DFT results

Formula  System  Theory  Remark  Cobalt solute magnetic moment [μB]
Co substituting for Si at the Σ9 (221)[1-10] symmetric tilt grain boundary of fluorite CoSi2  2.36 solute atoms per nm²  PBEsol  a lower, rearranged form isn't counted; the functionals differ on the solute's moment  0.00
Co substituted on the Sc site at the Al3Sc (L1₂) Σ3 (112)[1-10] symmetric tilt boundary  1.22 solute atoms per nm²  LDA  the functionals differ on the solute's moment  0.00